DFT results

TaFeNiAl (space group F-43m, cubic)
functional: HSE06
cell volume per atom: 13.2 Å^3/atom

dolomite-type SrMgC2O6
functional: MACE-MPA-0 (machine-learned potential)
K0: 78 GPa

CsClF6 (space group R-3, rhombohedral), (0001) plane strained biaxially by -1.6%
functional: HSE06+BSE
Eb^exc of the direct-exciton ground state: 2.853 eV
lowest bright exciton energy: 2.589 eV

Sr2OIBr (space group Ima2, orthorhombic), +1.5% equibiaxial strain in (100), other strain components zero
functional: r2SCAN+SOC
calculated Eg: 3.89 eV

SrTa2O6 (space group Pbam)
functional: HSE06+BSE
589 nm refractive index with excitonic contributions included: 2.222

PtPd2Cu (space group P4/mmm)
functional: HSEsol
cell volume per atom: 13.8 Å^3/atom

Pt4Cu (space group I4/mmm, tetragonal)
functional: r2SCAN+SOC
calculated Eg: 0.00 eV

FeCoNi (space group I4mm, tetragonal)
functional: MACE-MPA-0 (machine-learned potential)
formation enthalpy: -0.01 eV/atom

BaPdInGa (space group R3m)
functional: SCAN+rVV10
electronic density of states near the Fermi level (within about 0.2 eV): 0.701 states/eV per atom
average vF: 4.191 10⁵ m/s

Hg6S2Te3Se (space group P1)
functional: SCAN
remark: doubtful: it includes the strain energy of another functional's geometry
formation enthalpy: -0.16 eV/atom

Cs2Cd2SnTe4 (space group C2/m, monoclinic)
functional: r²SCAN
lattice parameter a: 17.41 angstrom
lattice parameter b: 4.715 angstrom
unit cell dimension c: 9.009 angstrom
ρ: 5.306 g/cm3
average nearest-neighbor distance: 3.104 angstrom
lattice angle β of the conventional cell: 108.6 °

Tl2NaInF6 (space group I4/m, tetragonal)
functional: GGA-PBEsol
formation enthalpy: -2.28 eV/atom

Ni4SiAs3 (space group P-6m2, hexagonal)
functional: GGA-PBEsol
frequency of the lowest Γ-point optical mode (negative values denote imaginary frequencies): 85.35 cm-1

La4O (space group Pm-3m, cubic)
functional: GGA-PBEsol
remark: without LO-TO splitting
highest optical phonon frequency at Γ: 286 cm-1

GaIn3As2BiSb (space group Cm)
functional: GGA-PBEsol
remark: without LO-TO splitting
highest optical phonon frequency at Γ: 235 cm-1

BiSb3P4S4 (space group P1, triclinic)
functional: rVV10
remark: doubtful
electron effective mass: 0.31 mₑ

ordered Ba0.5Sr0.25Ca0.25 (space group Imm2, orthorhombic)
functional: GGA-PBEsol
cell volume per atom: 51.3 Å^3/atom

ordered Mg0.5Zn0.5O (space group Pmn2_1, orthorhombic), +1.6% equibiaxial strain in (001), other strain components zero
functional: HSE06+BSE
589 nm refractive index with excitonic contributions included: 1.950

TiNiCoAl (space group F-43m, cubic), at a pressure of 8 GPa
functional: BEEF-vdW
electronic density of states near the Fermi level (within about 0.2 eV): 0.922 states/eV per atom
average vF: 2.609 10⁵ m/s

Mg2Zn2SnSiO8 (space group C2/m)
functional: rigid-ion Morse (force field)
K0: 156 GPa

Ta2W4Nb (space group R-3m, rhombohedral)
functional: r2SCAN+SOC
formation enthalpy: -0.06 eV/atom

HfCu2 (space group P6/mmm, hexagonal)
functional: LDA
cell volume per atom: 14.0 Å^3/atom

ZrNi6Al (space group P4/mmm), +1.5% biaxial strain in the (110) plane
functional: r²SCAN
frequency of the lowest Γ-point optical mode (negative values denote imaginary frequencies): 135.3 cm-1

CaHgSe2 (space group R-3m)
functional: PET-OMat-S+D3(BJ) (machine-learned potential)
frequency of the lowest Γ-point optical mode (negative values denote imaginary frequencies): 63.72 cm-1

CaAsO2Cl (space group P2_1/m, monoclinic)
functional: r²SCAN
ρ: 3.384 g/cm3
average nearest-neighbor distance: 2.095 angstrom
lattice parameter a: 6.488 angstrom
lattice parameter b: 4.017 angstrom
unit cell dimension c: 7.104 angstrom
lattice angle β of the conventional cell: 104.7 °

Sc3Sb2S (space group Immm, orthorhombic), lattice fixed to that of Sc3As2S
functional: PET-OMAD-S (machine-learned potential)
remark: without LO-TO splitting
highest optical phonon frequency at Γ: 381 cm-1

Ir2ZnGa (space group I4/mmm, tetragonal)
functional: LDA
electronic density of states near the Fermi level (within about 0.4 eV): 0.307 states/eV per atom

ordered Rb0.5K0.5SbS2 (space group C2, monoclinic)
functional: SG4
remark: without LO-TO splitting
highest optical phonon frequency at Γ: 338 cm-1

GaB3AsBi3 (space group Cm, monoclinic)
functional: LAK
remark: doubtful: it includes the strain energy of another functional's geometry
ΔE_mix vs. I-42m Ga4AsBi3 and I-42m B4AsBi3: 97.13 meV atom⁻¹

Hg2Mg4SeTe5 (space group P3m1, trigonal), uniaxial strain ε = +0.8% along [11-20]
functional: GGA-PBEsol
remark: without LO-TO splitting
highest optical phonon frequency at Γ: 292 cm-1

Li3Ru (space group P6_3/mmc, hexagonal)
functional: GGA-PBEsol
ρ: 3.821 g/cm3
average nearest-neighbor distance: 2.541 angstrom
lattice parameter a: 5.247 angstrom
unit cell dimension c: 4.444 angstrom
mean bond length between the Li site and its 12 nearest neighbours: 2.663 angstrom

CuAg3 (space group P-6m2, hexagonal)
functional: PET-OMat-S (machine-learned potential)
formation enthalpy: 0.07 eV/atom